Calculated properties

With DFT (r2SCAN), we obtain for the neutral carbon vacancy (V_C) (site 1 of 5) in ordered Sn₀.₂Si₀.₈C (Cm) (30-atom host supercell) (remark: doubtful) a M_tot per cell of 2 μ_B.
Calculations on Te substituting for S in HfSSe (P21/m) (1 in 8) with PBE+D3(BJ) yield a substitution energy E_sub of 1.43 eV.
Calculations on Y₆Fe₃Cu (P3̄) with DFT-PBEsol yield a magnetic moment per atom of 0.10 Bohr magnetons per atom.
Calculations on a (112̄0) slab of GeSb₂Se₂Te₂ (R3̄m) (8.5 Å thick film) with DFT-PBEsol yield a density of states within about 0.2 eV of the Fermi energy of 0.319 states/eV per atom.
With DFT-PBEsol, we obtain for the (11-20) surface of CdZnO2 (P3m1) (10.1 Å film) an avg. NN distance r_NN of 1.980 angstrom, a slab thickness between the outermost nuclei of 8.876 angstrom and a shortest interatomic distance of 1.860 angstrom.
With r2SCAN+D4, we obtain for a 2D form of InS (indium(II) sulfide) (C2/m) (number of layers: 5) an electron affinity of 3.92 eV.
With DFT (LDA), we obtain for InAlPSb (P3m1) a calculated energy of the lowest unoccupied state relative to the highest occupied state of 0.101 eV.
With MACE-MPA-0 (machine-learned potential), we obtain for Ni2GaAs (Pmc21) an isotropic shear modulus μ (Hill approximation) of 46.63 GPa and an E_Hill of 122.4 GPa.